Simulation summary

A complex of Ti incorporated on the Hf sublattice and Sn incorporated on the Hf sublattice in m-HfO2 (charge 0, atom: Sn with 7 O at 2.02 to 2.44 Å, part of the defect) was studied in r²SCAN, where its ground-state partial charge on tin from Bader analysis equals 2.56 e.
Within r2SCAN on r2SCAN+rVV10 geometries, a Sn atom (in C6H18N3Sn; bonded to 3 N, and to 2 O of the surface) of the adsorbed product of the step O-H* + Sn(NMe2)4 → O-Sn(NMe2)3* + HNMe2 on ZnO(10-10) (wurtzite), hydroxylated, with 3.0 terminal OH/nm², 3.0 bridging OH/nm² and 3.0 H2O/nm² (coverage 0.75 per nm²) (remark: the product may have lower forms) is found to have a Bader effective charge of tin in the ground state of 2.27 e, an atoms-in-molecules (AIM) charge on Sn with the core vacancy present and its charge counted of 2.50 e and an extra electrons in the adsorbate's Bader volumes with the core hole relative to the ground state (overestimate of charge transfer) of 0.26.